With r²SCAN, we obtain for the (0001) facet of hexagonal tantalum digermanide (P6$_2$22, #180) (film thickness 6.7 Å) a work function Φ of 4.40 eV. With GGA-PBEsol, we obtain for Co substituting for Cu (site 2 of 5) in Ag4Cu5 (Cm) (1 in 20) a ΔE$_{sub}$ of 0.86 eV. With r2SCAN+rVV10, we obtain for the (100) surface of Ni7In3 (C2/m) (13.0 Å film) a work function Φ of 4.46 eV. With SCAN, we obtain for substitutional Ga on the Al site in hexagonal Sc$_2$Al (P6$_3$/mmc, #194) (1 in every 12 substituted) a density of states within about 0.4 eV of the Fermi energy of 1.036 states/eV per atom.